Computed values

Formula, System, Method, Remark, Segregation energy from a substitutional site in bulk Mo (negative if bound) [eV]
W at the Σ17 (530)[001] symmetric tilt grain boundary in bcc Mo, "substituting for Mo 3.6 Å from the boundary plane, one solute atom per 0.87 nm²", r²SCAN, this method missed its lab check, 0.05